Computed values

We ran N12 on Au6Sb3TeSe2 in Cm (remark: doubtful: it includes the strain energy of another functional's geometry) and found that its energy of mixing from Au2SbTe and Au2SbSe in the R3m structure is 3.111 meV/atom.